r2SCAN+U predicts that monoclinic Ba3MgW2O9 (C2, #5) has a sizes of spin moments (with spin-orbit coupling, W) of 0.38 μB. r2SCAN+rVV10 predicts that tetragonal Sn3AsTe2 (I4/mmm, #139) has a wavelength (dip in reflectance) of 490 nm and a reflectance (dip in reflectance) of 69 %.